Calculated properties

Ti5Mo3C2N2 (space group C2), boron-for-carbon substitution (B_C) (next to 3 Mo and 3 Ti), sublattice concentration 1/6
functional: DFT (r2SCAN)
DOS within ~0.4 eV of EF: 0.583 states/eV per atom

Ga3Al2P2As3 (space group C2)
functional: DFT (PBEsol)
heat of formation: -0.41 eV per atom

Zr3O (space group P6322), (11-20) slab, 8.4-Å-thick slab
functional: DFT (r2SCAN)
mean nearest-neighbour distance: 2.239 Å
film thickness (nucleus to nucleus): 7.082 Å
shortest nearest-neighbor distance: 2.164 Å

SnSb4Se7 (space group P-3m1), Bi substituting for Sn, 1 in 4
functional: vdW-DF-cx
calculated E_LUMO − E_HOMO: 0.000 eV

Hf3TaS2Te5Se (space group Pm)
functional: rVV10
calculated Eg: 0.00 eV

ZrV2Ru3 (space group P4/mmm)
functional: DFT (LDA)
remark: doubtful: it includes the strain energy of another functional's geometry
heat of formation: -0.32 eV per atom

Mg4Pt5Al (space group P4/mmm)
functional: PET-OMAD-S (machine-learned potential)
heat of formation: -0.87 eV per atom

SnHgS2 (space group P-3m1), (11-20) slab, 9.1-Å-thick slab
functional: DFT (PBEsol)
valence band maximum below the vacuum level: 5.18 eV

InAs (space group P42/mnm), neutral In interstitial, 32-atom cell, In-rich
functional: DFT (r2SCAN)
remark: doubtful
defect formation energy: 1.59 eV

ZrTiZn4 (space group F-43m), neutral Zr vacancy, 24-atom cell, from the pure elements
functional: r2SCAN+D3(BJ)
defect formation energy: 3.17 eV

Hf2NbMoC4 (space group R3m), (11-20) slab, 6.4-Å-thick slab
functional: AM05
calculated Eg: 0.00 eV

SnGe2SiSe8 (space group P2)
functional: PBE0
calculated widest band gap in the vicinity of the Fermi level: 3.336 eV
calculated E_LUMO − E_HOMO: 3.336 eV

ZrNbAlC (space group P63mc), germanium-for-aluminum substitution (Ge_Al), sublattice concentration 1/8
functional: PET-OMAD-S (machine-learned potential)
energy of substitution: -0.51 eV

Ba3Ga2Ge2 (space group Immm), (010) surface, 7.5 Å film
functional: hybrid DFT (HSE06)
calculated Eg: 0.00 eV

Zr3S (space group I-4), (110) surface, 15.2 Å film
functional: DFT (r2SCAN)
specific surface energy: 1.58 J/m²

CaCuAl (space group I4/mmm), (100) surface, 4.3 Å film
functional: optB86b-vdW
remark: doubtful: it includes the strain energy of another functional's geometry
specific surface energy: 1.07 J/m²